{"compound": "bare β-Si3N4(10-10)", "system": "C atom (in C5H7O2; bonded to O and 2 C; one of 2 alike) of reacted acetylacetone (enol) (split into C5H7O2 (on Si) and H (on N)), coverage 0.76 per nm²", "method": "PBEsol ΔSCF on r2SCAN+rVV10 geometries", "remark": "not checked against measurements; other products may be lower; less sure, as electrons probably drifted into a level that the hole pulls down", "core-level C 1s binding-energy shift (relative to C bonded to O and 2 C in gaseous Hacac, C-O 1.25 Å, C-C 1.43 to 1.50 Å) [eV]": -0.63}
{"compound": "F-terminated amorphous HfO2 (6.7 F nm⁻²)", "system": "C atom (bonded to 2 H, C and Al; C-C 1.54 Å, C-Al 2.01 Å) of intact adsorbed AlEt3, coverage 0.84 per nm²", "method": "HSE06 ΔSCF on r2SCAN+rVV10 geometries", "remark": "not checked against measurements; one small patch, and a learned potential made the glass; the surface is metastable, as it has a lower form", "core-level C 1s binding-energy shift (relative to C bonded to 2 H, C and Al in gaseous AlEt3) [eV]": -0.49}